At the HSE level, the (110) surface of PbZrO3 in I4/mcm (ending in O over Zr2O2, from the bulk band edges) shows an ionization energy of 5.47 eV. According to HSE, the (001) surface plane of triclinic La₆CrGe₂S₁₄ in #1 (S-terminated, with S and La beneath, from the bulk band edges) has an ionization energy of 5.44 eV. At the r²SCAN level, Na_Zn-Na_Zn in wurtzite ZnO in #186 (remark: a level of Na_Zn may be missing) shows a pair binding energy (positive if bound) for Na_Zn⁻¹ + Na_Zn⁻¹ -> (Na_Zn–Na_Zn)⁻² of -0.54 eV. At the r2SCAN+rVV10 with HSE06 band edges level, a F_Se center in rhombohedral ordered MgTe₀.₂₅Se₀.₇₅ in #160 (Wyckoff position 3a at (0, 0, 0.81), chemical potentials most favourable to the defect) shows a formation energy at the VBM for charge state +1 of 0.24 eV, a formation energy at the VBM for charge state 0 of 2.08 eV and a formation energy at the VBM for charge state -1 of 4.20 eV. According to r2SCAN+rVV10 with HSE06 band edges, a Mg_Cd center in tetragonal ordered Mg₀.₅Cd₀.₅Te in #115 (defect formation energy minimized over growth conditions) has a formation energy for E_F in the middle of the band gap of -0.01 eV. According to HSE, Oᵢ-Ti_Hf in orthorhombic HfO₂ in #29 (remark: Ti_Hf–O_i(-6) may not be converged; shallow levels aren't counted) has a lowest stable net charge of -6 e. According to DD-RSH-CAM, a Hᵢ center in tetragonal Ga₂GeTe in #122 has a trap level E_t − E_v (+1/-1) of 0.62 eV and a trap depth E_c − E_t (+1/-1) of 0.64 eV. According to HSE, the (010) surface plane of orthorhombic AlVMoO₇ in #62 (terminated by a half layer of O, with a half layer of O, AlVMoO₃, 2 O, 2 O and AlVMoO₃ beneath, from the bulk band edges) has an ionization energy of 9.64 eV. At the r2SCAN+U+rVV10 level, the (11-1) surface plane of triclinic CoPO₃F·3H₂O in #2 (terminated by 2 H, with a half layer of O, a half layer of O and PO₂FH₂ beneath) shows an on-site magnetic moment μ of the outermost Co atoms of 2.59 Bohr magnetons. According to r2SCAN with HSE06 band edges, a Luᵢ center in rhombohedral NaLuS₂ in #166 (remark: further charges may be stable) has a number of unpaired electrons in the +3 charge state of 0.00, a number of unpaired electrons in the +2 charge state of 1 and a number of unpaired electrons in the +1 charge state of 0.00. According to r²SCAN, Zn_Al-Si_Al in corundum (Al₂O₃) has a relative energy of the most stable configuration found at 3.85 Å separation (q = 0, closest pair set to zero) of 0.33 eV. At the r²SCAN level, a neutral V_Nb center in tetragonal NbW₅Mo₄ in #123 (Nb-rich) (remark: ends as W on Nb's site beside a vacancy of W) shows an E_form of 3.57 eV. At the r²SCAN level, the (101) surface plane of orthorhombic HoZn₂ in #74 (terminated by 2 Zn, with 2 Zn beneath) shows a vacuum work function of 3.75 eV. At the r²SCAN level, the (110) surface plane of cubic Mg₃Mo₂Al₁₈ in #227 (terminated by a half layer of Al, with a half layer of MgMo, 2 Al, 2 Al, a half layer of Al and Mg₂MoAl₄ beneath) shows a displacement of surface aluminum atoms away from the middle of the slab of -0.23 angstrom. At the r²SCAN level, the (10-11) surface of Mo2AlC in R3m (ending in Mo over C and, on the other side, ending in Mo over Al) shows a surface energy averaged over both terminations of 2.54 J m⁻² and an azimuthally averaged mean surface stress (tensile > 0) of 1.8 N/m. At the r²SCAN level, the (100) surface plane of monoclinic Sc₃AsTe in #11 (Sc-terminated, with Te beneath) shows a surface energy of 0.89 J m⁻². According to r2SCAN with HSE06 band edges, a Ba_Cs center in beta-Cs₂I₄O₁₁ (position 4e, fractional coordinates 0.12, 0.25, 0.06, with the crystal's decomposition phases as atomic reservoirs) has a formation energy for E_F in the middle of the band gap of 1.55 eV. According to r2SCAN with HSE06 band edges, a Tm_Ba center in hexagonal Ba₄Nb₂O₉ in #176 (4f position, fractional coordinates 1/3, 2/3, 0.14, growth conditions that best promote this defect) has a formation energy at the VBM for charge state +1 of -2.23 eV, a formation energy at the VBM for charge state 0 of 1.77 eV and a formation energy at the VBM for charge state -1 of 6.40 eV. According to r2SCAN+rVV10, antimony dissolved at low concentration in rock-salt SnTe in #225 (remark: it replaces Te; with a chemical potential of -0.57 eV for the replaced atom) has a solution energy relative to the elemental solute of 0.10 eV. At the r2SCAN with HSE06 band edges level, a S_Zn center in trigonal ZnS in #156 (on the 1b lattice site, (x, y, z) = (1/3, 2/3, 0.13)) shows a trap level E_t − E_v (-1/-2) of 2.01 eV and a trap depth E_c − E_t (-1/-2) of 1.38 eV. According to r2SCAN+U+rVV10, the (001) surface of FeI2 in C2/m (ending in I over Fe, from the bulk band edges) has an electron affinity (EA) of 3.95 eV. According to r2SCAN+rVV10, tetragonal ZrPtBi in #139 has a calculated single-layer band gap of 0.00 eV. At the r²SCAN level, the (101) surface plane of tetragonal Er₅Au₂Sb in #140 (terminated by a half layer of Er, with Er and Au beneath) shows a vacuum work function of 2.93 eV. According to r2SCAN+rVV10, a random alloy of Pt0.95Mo0.05Se2 in P-3m1 has an average platinum–selenium nearest-neighbour (NN) separation of 2.52 angstrom and an average molybdenum–selenium nearest-neighbour (NN) separation of 2.60 angstrom.